First-principles data

ordered GeSe0.75S0.25 (space group P-1), Bi_Ge, ordered alloy, host site 2i (neighbors: 1 × S, 2 × Se, ⟨d⟩ = 2.53 Å) by r2SCAN+rVV10 => bismuth Bader net charge at a total defect charge of +1 1.14 e, bismuth Bader net charge at a total defect charge of -1 0.66 e